Simulation summary

| crystal | symmetry | system | functional | result |
|---|---|---|---|---|
| tetragonal BaAgTeF | No. 129 | - | r2SCAN+rVV10 | rms displacement at 298 K (F, c) 0.125 Å; rms displacement at 298 K (F, perpendicular to c) 0.117 Å |
| tetragonal perovskite TiSnO<sub>3</sub> | - | - | HSE06 | electronic permittivity 5.62; refractive index 2.37; birefringence 0.029; reflectance below the gap 0.165; electronic polarisability 9.60 Å³ per formula unit |
| monoclinic Zn<sub>3</sub>Se<sub>2</sub>S | No. 9 | temperature: 600 K | r²SCAN | lattice thermal conductivity (a) 6.8 W/(m K); lattice thermal conductivity (b) 6.1 W/(m K); lattice thermal conductivity (c) 6.7 W/(m K) |
| orthorhombic niobium(V) oxide | No. 19 | temperature: 600 K | r²SCAN | frequency below which heat is carried in 100 nm grains (50%) 57 cm-1; frequency below which heat is carried in 100 nm grains (90%) 269 cm-1 |
| monoclinic Pb<sub>2</sub>WO<sub>5</sub> | No. 12 | - | r²SCAN | highest polar longitudinal frequency 946 cm-1 |
| Ni2TiO4 | Fd-3m | at 300 K | r2SCAN+U | median free path (heat carriers) 140 nm; median speed (heat carriers) 3.8 km/s; median lifetime (heat carriers) 26 ps |
| NaGaGe<sub>2</sub>O<sub>6</sub> clinopyroxene | - | p-type conduction | r2SCAN + SOC | highest power factor over relaxation time (300 K) 10 ×10¹⁰ W/(m K² s); highest power factor over relaxation time (600 K) 18 ×10¹⁰ W/(m K² s); highest power factor over relaxation time (900 K) 19 ×10¹⁰ W/(m K² s) |
| rhombohedral Cs<sub>2</sub>TlVF<sub>6</sub> | No. 166 | - | r2SCAN+U and HSE06 | static permittivity 11.1 |
| rhombohedral sodium niobium oxide | No. 161 | - | r²SCAN | largest Pockels coefficient 40.9 pm/V; largest n3r 417 pm/V; largest n3r over the permittivity along the field 12.1 pm/V |
| orthorhombic Ca<sub>2</sub>Pd<sub>2</sub>Ge | No. 43 | - | r²SCAN | plasma energy 1.8 eV; root mean square Fermi speed 0.34 ×10⁶ m/s; coupling weighted logarithmic mean phonon energy 11 meV; coupling weighted root mean square phonon energy 14 meV; lambda times mean square phonon energy 42 meV²; phonon energy below which half of lambda lies 11 meV |
| NiRhBO5 | P-1 | - | r2SCAN+U | rms displacement along one axis at 0 K (Ni) 0.040 Å; rms displacement along one axis at 0 K (Rh) 0.029 Å; rms displacement along one axis at 0 K (B) 0.051 Å; rms displacement along one axis at 0 K (O) 0.051 Å |
| KNbSi2O7 | P4bm | - | HSE06 | electronic permittivity 2.89; refractive index 1.70; birefringence 0.014; reflectance below the gap 0.067; electronic polarisability 14.4 Å³ per formula unit |